- Cu₂NbNdO₈Sr₂ in No. 140: r2SCAN+U mean Bader charge (Sr) 1.64 e, mean Bader charge (Nd) 2.18 e, mean Bader charge (Cu) 1.11 e, mean Bader charge (Nb) 2.86 e, mean Bader charge (O) -1.32 e